Calculated properties

Q: What does HSE06 on r²SCAN geometries give for an O atom (bonded to 3 Ga; 2.89 Å from the defect) at interstitial H (charge -1; as a hydroxyl; nearest metals Ga at 2.5 Å, Ga at 2.5 Å, Ga at 2.7 Å, Ga at 3.0 Å and Ga at 3.1 Å) in amorphous In-Ga oxide (In:Ga = 1:5) (remark: such values missed their lab check; a learned potential made the glass; metals trap two of the electrons, and in HSE06 such forms are almost never as stable as charge +1; includes a lasting rearrangement of the glass)?
A: The C_Q(¹⁷O) is 6.78 MHz.

Q: What does DFT-r2SCAN give for an O atom (neighbours Ga at 1.86 Å (which has 5 O), Ga at 2.01 Å (5 O), In at 2.11 Å (5 O); H at 2.21 Å; 2.21 Å from the defect) at an O vacancy holding one H (charge -1; as H on metal; the missing O was bonded to 1 In, 1 Ga and 1 Zn; nearest metals In at 1.5 Å, Ga at 1.6 Å, Ga at 2.6 Å, Ga at 3.5 Å and Ga at 3.6 Å) in InGaZnO4 (amorphous) (remark: such values missed their lab check; a learned potential made the glass; the structure isn't a minimum in HSE06; metals trap two of the electrons, and in HSE06 such forms are almost never as stable as charge +1; the sign means little, as η is near 1)?
A: The C_Q(¹⁷O) is -2.85 MHz and the ηQ is 0.94.

Q: What does DFT-r2SCAN give for an O atom (bonded to 2 In, 1 Ga and 1 Zn; 3.20 Å from the defect) at an O vacancy (charge 0; the missing O was bonded to 2 In, 1 Ga and 1 Zn; nearest metals Zn at 1.5 Å, In at 1.9 Å, Ga at 2.5 Å, In at 2.6 Å and Zn at 3.1 Å) in amorphous In-Ga-Zn oxide (In:Ga:Zn = 2:1:2) (remark: such values missed their lab check; a learned potential made the glass)?
A: The C_Q(¹⁷O) is -2.12 MHz and the ηQ is 0.80.

Task: estimate the HSE06 on r²SCAN geometries result for an O atom (bonded to 4 In; 2.85 Å from the defect) at interstitial H (charge -1; as H on metal; nearest metals In at 1.9 Å, In at 2.2 Å, In at 2.5 Å, In at 3.4 Å and In at 3.6 Å) in amorphous In-Ga-Zn oxide (In:Ga:Zn = 10:1:1) (remark: such values missed their lab check; a learned potential made the glass; usually not the lowest form at this charge; includes a lasting rearrangement of the glass).
Answer: C_Q(¹⁷O) 2.80 MHz

Q: What does r²SCAN with semicore states give for an O atom (bonded to 4 Zn at 1.93 to 2.04 Å) in amorphous multicomponent oxide with In, Ga and Zn cations in a mole ratio of 1:1:4 (defect-free, quenched sample 2) (remark: such values missed their lab check; a learned potential made the glass)?
A: The C_Q(¹⁷O) is 1.73 MHz.

Task: estimate the HSE06 on r²SCAN geometries result for an O atom (bonded to 2 In and 2 Zn; 3.41 Å from the defect) at an O vacancy (charge 0; the missing O was bonded to 2 In and 2 Zn; nearest metals Zn at 1.7 Å, In at 2.0 Å, In at 2.1 Å, Zn at 2.4 Å and In at 3.2 Å) in amorphous multicomponent oxide with In, Ga and Zn cations in a mole ratio of 1:1:2 (remark: such values missed their lab check; a learned potential made the glass).
Answer: C_Q(¹⁷O) -3.61 MHz

Q: What does HSE06 on r²SCAN geometries give for an O atom (bonded to 3 Ga; 2.51 Å from the defect) at an O vacancy holding two H (charge 0; as two H on metals; the missing O was bonded to 3 Ga; nearest metals Ga at 1.6 Å, Ga at 1.8 Å, Ga at 2.7 Å, Ga at 2.8 Å and Ga at 3.4 Å) in Ga2O3 (amorphous) (remark: such values missed their lab check; a learned potential made the glass)?
A: The C_Q(¹⁷O) is 4.57 MHz.

Task: estimate the HSE06 on r²SCAN geometries result for an O atom (bonded to 2 In and 2 Zn; 3.76 Å from the defect) at an O vacancy (charge +2; the missing O was bonded to 2 In and 2 Zn; nearest metals Zn at 2.1 Å, In at 2.3 Å, In at 2.5 Å, Zn at 3.0 Å and Zn at 3.1 Å) in amorphous In-Zn oxide (In:Zn = 1:1) (remark: such values missed their lab check; a learned potential made the glass).
Answer: C_Q(¹⁷O) -2.61 MHz

Task: estimate the r²SCAN with semicore states result for an O atom (bonded to 3 In and 1 Zn at 2.09 to 2.35 Å) in amorphous multicomponent oxide with In, Ga and Zn cations in a mole ratio of 4:2:3 (defect-free, quenched sample 6) (remark: such values missed their lab check; a learned potential made the glass).
Answer: C_Q(¹⁷O) -2.21 MHz

Task: estimate the DFT-r2SCAN result for an O atom (bonded to 1 In and 2 Ga; 2.40 Å from the defect) at interstitial H (charge -1; as a hydroxyl; nearest metals Ga at 2.4 Å, Ga at 2.4 Å, Ga at 2.5 Å, In at 2.7 Å and In at 2.9 Å) in amorphous In-Ga-Zn oxide (In:Ga:Zn = 1:4:1) (remark: such values missed their lab check; a learned potential made the glass; metals trap two of the electrons, and in HSE06 such forms are almost never as stable as charge +1; includes a lasting rearrangement of the glass).
Answer: C_Q(¹⁷O) 5.92 MHz and ηQ 0.38

Task: estimate the DFT-r2SCAN result for an O atom (bonded to 1 In and 2 Ga; 3.23 Å from the defect) at interstitial H (charge -1; as a hydroxyl; nearest metals Ga at 2.7 Å, Zn at 2.7 Å, In at 2.9 Å, In at 2.9 Å and In at 3.1 Å) in amorphous multicomponent oxide with In, Ga and Zn cations in a mole ratio of 2:2:1 (remark: such values missed their lab check; a learned potential made the glass; metals trap two of the electrons, and in HSE06 such forms are almost never as stable as charge +1).
Answer: C_Q(¹⁷O) 5.39 MHz and ηQ 0.38

Task: estimate the DFT-r2SCAN result for an O atom (bonded to 3 In and 1 Zn; 3.36 Å from the defect) at an O vacancy (charge +2; the missing O was bonded to 3 In and 1 Zn; nearest metals In at 2.2 Å, In at 2.6 Å, Zn at 2.7 Å, In at 2.7 Å and In at 3.3 Å) in amorphous multicomponent oxide with In, Ga and Zn cations in a mole ratio of 2:1:1 (remark: such values missed their lab check; a learned potential made the glass; includes a lasting rearrangement of the glass).
Answer: C_Q(¹⁷O) 2.69 MHz and ηQ 0.34

Q: What does LAK on r²SCAN geometries give for an O atom (bonded to 2 In and 1 Ga; 3.06 Å from the defect) at an O vacancy holding one H (charge -1; as H on metal; the missing O was bonded to 4 In; nearest metals Ga at 1.7 Å, In at 1.7 Å, In at 1.8 Å, In at 3.2 Å and Zn at 3.6 Å) in amorphous multicomponent oxide with In, Ga and Zn cations in a mole ratio of 4:1:1 (remark: such values missed their lab check; a learned potential made the glass; it may ionize in a larger cell; metals trap two of the electrons, and in HSE06 such forms are almost never as stable as charge +1; the sign means little, as η is near 1)?
A: The C_Q(¹⁷O) is -3.21 MHz.

Q: What does HSE06 on r²SCAN geometries give for an O atom (of a hydroxyl; neighbours Zn at 1.96 Å (which has 4 O), In at 2.30 Å (5 O), In at 2.49 Å (7 O); H at 0.984 Å; 0.98 Å from the defect) at interstitial H (charge -1; as a hydroxyl; nearest metals In at 2.3 Å, Zn at 2.3 Å, In at 2.4 Å, In at 2.5 Å and In at 2.9 Å) in non-crystalline In-Zn oxide of metal composition In:Zn = 2:1 (remark: such values missed their lab check; a learned potential made the glass; it may ionize in a larger cell; metals trap two of the electrons, and in HSE06 such forms are almost never as stable as charge +1; includes a lasting rearrangement of the glass; the sign means little, as η is near 1)?
A: The C_Q(¹⁷O) is 4.54 MHz and the ηQ is 0.99.

Q: What does HSE06 on r²SCAN geometries give for an O atom (bonded to 1 In and 3 Zn; 3.03 Å from the defect) at interstitial H (charge -1; as a hydroxyl; nearest metals Zn at 2.4 Å, Zn at 2.5 Å, Zn at 2.6 Å, Zn at 2.6 Å and Zn at 2.7 Å) in non-crystalline In-Zn oxide of metal composition In:Zn = 1:3 (remark: such values missed their lab check; a learned potential made the glass; it may ionize in a larger cell; metals trap two of the electrons, and in HSE06 such forms are almost never as stable as charge +1; the sign means little, as η is near 1)?
A: The C_Q(¹⁷O) is -1.91 MHz.

Task: estimate the DFT-r2SCAN result for an O atom (bonded to 2 Ga and 1 Zn; to 2 Ga without the defect; 3.32 Å from the defect) at an O vacancy (charge 0; the missing O was bonded to 1 In, 1 Ga and 1 Zn; nearest metals Zn at 1.5 Å, Ga at 1.6 Å, In at 2.5 Å, Ga at 3.1 Å and Ga at 3.1 Å) in amorphous In-Ga-Zn oxide (In:Ga:Zn = 1:3:2) (remark: such values missed their lab check; a learned potential made the glass).
Answer: C_Q(¹⁷O) 4.94 MHz and ηQ 0.65